{"formula": "Nb5Si3 on Si(111), with segregated Ba", "xc": "r²SCAN", "interfacial energy γ [J/m²]": 1.13}
{"formula": "Ti₅Si₃(0001)//Si₀.₅Ge₀.₅(111) interface, Ga on Ge/Si site", "case": "1.88×10¹⁴ cm⁻²", "xc": "r²SCAN", "remark": "another sort of site lies lower; the contact is strongly strained; an idealized interface; this method failed its lab check", "bulk-to-interface segregation energy ΔE_seg (Si₀.₅Ge₀.₅ bulk reference) [eV]": -0.77, "bulk-to-interface segregation energy ΔE_seg (Ti₅Si₃ bulk reference) [eV]": -0.96, "impurity energy difference (Ti₅Si₃ bulk minus Si₀.₅Ge₀.₅ bulk) [eV]": 0.19}
{"formula": "Al/InGaP₂(110) interface", "xc": "r²SCAN", "interfacial energy γ [J/m²]": 0.24}
{"formula": "Ni(111) deposited on LiCl(001)", "xc": "r²SCAN+rVV10 with HSE06 band edges", "Ec − EF at the interface [eV]": 3.81}
{"formula": "P6₃mc Ru₇B₃(10-10)/I4/mmm WSi₂(110) interface", "xc": "r²SCAN+rVV10", "work of separation [J/m²]": 5.00, "closest atomic contact across the interface [angstrom]": 2.33, "Φ(Ru₇B₃) − Φ(WSi₂) [eV]": 0.49}
{"formula": "a-ZrO₂/Si(001) insulator-semiconductor interface", "xc": "r²SCAN with dielectric-dependent hybrid r²SCAN band edges", "remark": "a learned potential made the glass; this method failed its lab check", "valence band offset (VBO, barrier for holes) [eV]": 3.56, "IPE barrier Φe [eV]": 2.31, "lab value": "the interface of Si with ZrO2: valence band offset 2.95 eV (Si's edge is the higher, film, XPS)"}
{"formula": "Cr(110) deposited on Ca-terminated CaTiO₃(010)", "xc": "r²SCAN+rVV10 with HSE06 band edges", "Ec − EF at the interface [eV]": 0.09}
{"formula": "F-43m InSb(110) on P-4m2 InGaSb2(112) [zincblende (110)], fit 2", "xc": "r²SCAN+rVV10", "work of separation [J/m²]": 1.16, "minimum atom–atom separation across the interface [angstrom]": 2.66, "interface dipole [eV]": -0.08}
{"formula": "Mg₂Cu/GaN(000-1) interface", "xc": "r²SCAN", "interfacial energy γ [J/m²]": 1.10}
{"formula": "amorphous Ta0.6Dy0.4O2.1 on GaN", "xc": "r²SCAN with hybrid band edges", "remark": "a learned potential made the glass; 4f levels left out", "valence band offset (VBO, barrier for holes) [eV]": 1.194}
{"formula": "P-4m2 AlGaAs₂(100) [zincblende (110)]/P-4m2 InGaP₂(112) [zincblende (110)] interface, lattice match 3", "xc": "HSE", "remark": "not checked against measurements", "valence band offset ΔEv (positive if lower in InGaP₂) [eV]": 0.14, "conduction band offset ΔEc (positive if lower in InGaP₂) [eV]": 0.11}
{"formula": "Al(111) deposited on CoSi(001)", "xc": "r²SCAN+rVV10", "remark": "this method failed its lab check", "work of separation [J/m²]": 2.76, "adhesion work (no more than twice the surface energy of the metal) [J/m²]": 2.06, "contact angle (CA) [deg]": 0}